First-principles data

NiRu7 in P-6m2; MACE-MPA-0 (machine-learned potential); Hill shear modulus: 173.9 GPa; isotropic Young's modulus in the Voigt–Reuss–Hill (VRH) scheme: 442.4 GPa; highest zone-center phonon frequency of the computed cell: 206.7 cm-1; mixing enthalpy (reference states: Ru and Ni, both in space group P63/mmc): 53.51 meV/atom; Poisson's ratio (Voigt–Reuss–Hill average): 0.272; polycrystalline longitudinal sound velocity: 6.872 km/s
Y2Pd6Sb3 in P-62m; HSE06; density of electronic states g(E) within roughly 0.4 eV on either side of the Fermi level: 0.345 states/eV per atom
MgGe2I6 in C2/m; rVV10 (remark: doubtful); hole effective mass (harmonic mean over directions): 0.989 m_0
PdFeCl4 in I-4; HSE06; max. atomic spin moment ms: 3.556 μB
HfTa2Al2 in P4/mbm; HISS; density of electronic states g(E) within roughly 0.2 eV on either side of the Fermi level: 0.353 states/eV per atom
Pb7S2Se3Te2 in P-1, neutral lead vacancy defect (VPb) (next to 1 S and 5 Se), 28-atom supercell; r2SCAN; average outward relaxation of the first-neighbor shell around the defect: 0.099 Å; maximum host-atom displacement Δr_max: 0.225 Å
Co2Al(100) in Cmmm, slab thickness = 8.0 Å; optB88-vdW; vacuum work function: 4.8 eV
ordered Cd0.25Hg0.75Te(11-20) in R3m, slab thickness = 9.2 Å; r2SCAN (remark: doubtful: the cells may differ in a second way, such as a distortion that only some of them made, so their differences needn't come from the stated change); IP: 5.2 eV
SrMgGe3(001) in Cmcm, slab thickness = 6.1 Å; PBEsol; surface energy γ: 0.8 J/m^2
Sc4OsCl4 in C2/c, (110) surface, 15.9 Å film; PBEsol; IP: 3.5 eV
SrCaZnAs2 in Cmc21, antimony atom occupying an arsenic lattice site (SbAs) (6-fold site), 1/12 substitution; r2SCAN; energy of substitution: 0.5 eV
MnPt7Si2(100) in I4/mmm, slab thickness = 5.9 Å; LDA (remark: not the ground state); calculated band gap: 0.0 eV
Ti2MoAu in Fm-3m; HSE12s; density of electronic states g(E) within roughly 0.4 eV on either side of the Fermi level: 0.690 states/eV per atom
Au4Cu5Zn(010) in C2/m, slab thickness = 7.7 Å; PBEsol; surface energy γ: 1.5 J/m^2
Fe2Al3Si in Fd-3m; LDA (remark: doubtful: it includes the strain energy of another functional's geometry); heat of formation: -0.4 eV/atom
V5Si in Cmmm; MACE-MPA-0 (machine-learned potential); heat of formation: -0.2 eV/atom
CaRhN in P4/mmm; PBEsol+DMFT; largest screened d-shell local moment in the paramagnetic phase: 0.068 μB; highest instantaneous on-site magnetic moment of the d electrons: 1.228 μB
ScPtSn in F-43m, (110) surface, 4.5 Å film; BEEF-vdW; density of electronic states g(E) within roughly 0.2 eV on either side of the Fermi level: 1.346 states/eV per atom
ordered In0.75Al0.25As in R-3m; r2SCAN; cell length a: 3.952 Å; c lattice constant: 38.63 Å
BaPt3(10-10) in R-3m, slab thickness = 6.6 Å; LDA; density of electronic states g(E) within roughly 0.2 eV on either side of the Fermi level: 0.714 states/eV per atom
BaZrPd2Sb2(11-20) in P-3m1, slab thickness = 9.1 Å; r2SCAN; surface energy γ: 0.8 J/m^2
Sr3Ca5Ni2S12 in R32; PET-OMat-S (machine-learned potential); polycrystalline shear wave velocity: 2.729 km/s; Debye characteristic temperature from elastic data: 322.2 K
MgNi2In in P4/mmm, neutral magnesium-on-nickel antisite defect (MgNi), 32-atom cell, chemical potentials of the pure elements; AM05 (remark: doubtful: it includes the strain energy of another functional's geometry); formation energy: 0.7 eV
LuB2C(010) in Pbam, slab thickness = 13.5 Å; SG4; vacuum work function: 3.5 eV